DFT results

formula	theory	remark	result
the reaction SiH2I2* → SiH2I* + I* on Si/Ti-terminated C54-TiSi2(131) (axes a < b < c)	harmonic transition-state theory on optB88-vdW//rev-vdW-DF2	the same calculation in rev-vdW-DF2 missed its lab check on barriers; it probably has a faster way to split	log10(k_rev/s⁻¹) at 300 °C, per site at unit coverages 1.7; log10 of the probability of reaction per surface impingement from the gas at 300 °C 0.0
surface reaction RuO(C6H6)_ads → Ru(C6H6)_ads + O_ads on single-crystal Ru(10-15)	harmonic transition-state theory on RPBE//rev-vdW-DF2	the barrier may be too low, as DFT didn't follow the whole path	log10(k_rev/s⁻¹) at 300 °C, per site at unit coverages 4.2
the reaction Mo(NH2)F6* → Mo(HF)(NH)F5* on Mo/N-terminated β-Mo2N(001)	harmonic transition-state theory on r²SCAN+rVV10//rev-vdW-DF2	the same calculation in rev-vdW-DF2 missed its lab check on barriers; a bond is so stretched that an adsorbate may be little more than its pieces; may include the slab's own magnetism; only an estimate, as no saddle converged	log10 kb(300 °C) in s⁻¹, backward reaction 7.1
elementary step SiIN(CH3)2* + * → N(CH3)2* + SiI* on Si-terminated NbSi2(10-12)	harmonic transition-state theory on optB88-vdW//rev-vdW-DF2	the same calculation in rev-vdW-DF2 missed its lab check on barriers; a pose with a barely broken bond is lower	log10(k_rev/s⁻¹) at 300 °C, per site at unit coverages 7.1
the reaction AlH3Cl* → AlH2Cl* + H* on Mo(110)	harmonic transition-state theory on r²SCAN+rVV10//rev-vdW-DF2	the same calculation in rev-vdW-DF2 missed its lab check on barriers; the program warned about an electronic state; the barrier may be too low, as DFT didn't follow the whole path	log10(k_rev/s⁻¹) at 300 °C, per site at unit coverages 4.0
decomposition of adsorbed CH3C(N)NC to adsorbed CH3CN and adsorbed CN on Al/Co-terminated CoAl(110)	harmonic transition-state theory on rev-vdW-DF2	this method missed its lab check on barriers	log10(k_rev/s⁻¹) at 300 °C, per site at unit coverages 1.8
the reaction Al(CH3)3Br* + TiBr3* → Al(CH3)2Br* + Ti(CH3)Br3* on Al-terminated Al3Ti(110)	harmonic transition-state theory on rev-vdW-DF2	this method missed its lab check on barriers; an adsorbate has partly split; close to its periodic image, so may depend on the cell's size; the saddle is only one stage's, and another may be higher; DFT didn't follow the whole path	log10(k_rev/s⁻¹) at 300 °C, per site at unit coverages 6.1
the reaction Al(C2H5)2* → Al(C2H5)* + C2H5* on Al-terminated γ-TiAl(110)	harmonic transition-state theory on r²SCAN+rVV10//rev-vdW-DF2	the same calculation in rev-vdW-DF2 missed its lab check on barriers; no saddle, as the path falls straight to the products; the slab's lower magnetic state isn't used; a reactant or product has no intact minimum	log10(k_rev/s⁻¹) at 300 °C, per site at unit coverages 11.5